DFT results

Calculations on Li₅Ag₅Sc₆In₄O₂₀ [C2/m, no. 12] with r²SCAN yield a mean atomic volume of 12.3 Å3/atom. Calculations on Zr10Pb3B16 [P-6m2] with r²SCAN yield a mean atomic volume of 12.8 Å3/atom. Calculations on LiTi₂SiO₂ [P6₃/mmc, no. 194] with r²SCAN yield a mean atomic volume of 10.8 Å3/atom. Calculations on Li₁₇MnTiTa₁₇O₃₆ [Cm, no. 8] with r²SCAN yield a mean atomic volume of 9.5 Å3/atom.